formula; space group; functional; remark; excess enthalpy over a mechanical mixture of Amm2 RhCo3Ni2 and Amm2 RhRu3Ni2 [meV/atom]
Rh2Co5RuNi4; Cm; r2SCAN; doubtful: the reference from which the result counts may be unsound; 9.109